Formula; Case; Method; Remark; Result
O vacancy near the interface of a-SiO2 on ML MoS2; 8.0 Å into the amorphous SiO2 from interface 1, total charge 0, reaction: Si-Si + H2O → Si-OH + H-Si; HSE06+D3(BJ); "one path at one site in one model; may include a change elsewhere in the stack; not checked against measurements"; "energy of the initial state relative to the neutral site alone and H2O in the gas 0.07 eV; energy of the transition state relative to the neutral site alone and H2O in the gas 0.99 eV; energy of the final state relative to the neutral site alone and H2O in the gas -1.97 eV"
an O vacancy near the interface of SiO2 on Ge(001); 0.5 Å into the amorphous SiO2 from interface 1, total charge 0, reaction: Si-Ge + H2O → Si-OH + H-Ge; RPBE; "one path at one site in one model; may include a change elsewhere in the stack; not checked against measurements"; "energy of the initial state relative to the neutral site alone and H2O in the gas 0.09 eV; energy of the final state relative to the neutral site alone and H2O in the gas 0.40 eV"
a regular Si-O bond near the interface of Si4O5N2 on Si(001); 1.4 Å into the amorphous Si4O5N2 from interface 1, total charge 0, reaction: among the atoms of Si-O + H2O, a step that breaks O-H and forms Si-O and O-H; r2SCAN meta-GGA; "one path at one site in one model; not checked against measurements"; "energy of the initial state relative to the neutral site alone and H2O in the gas -0.36 eV; energy of the final state relative to the neutral site alone and H2O in the gas 0.55 eV"
V_O near the SiO2/Si0.5Ge0.5(001) interface, Si0.5Ge0.5 strained to Si; 0.9 Å into the Si0.5Ge0.5 from interface 1, total charge 0, reaction: Si-Si + H2O → Si-OH + H-Si; r2SCAN meta-GGA; "one path at one site in one model; the bonds that change differ from those named; the reactants have a lower arrangement; not checked against measurements"; energy of the initial state relative to the neutral site alone and H2O in the gas -0.10 eV